r²SCAN gives an In atom (bonded to 4 O; 2.18 Å from the defect) at an O vacancy (charge 0; the missing O was bonded to 1 In, 1 Ga and 1 Zn; nearest metals Ga at 1.4 Å, Zn at 1.8 Å, In at 2.2 Å, Zn at 3.0 Å and In at 3.5 Å) in InGaZnO4 in a low-density amorphous state at 5.24 g/cm³ (remark: such values missed their lab check, which had only other elements; a learned potential made the glass) a ¹¹⁵In quadrupole coupling C_Q (eQV_zz/h) of 281 MHz and an EFG asymmetry parameter η of 0.89.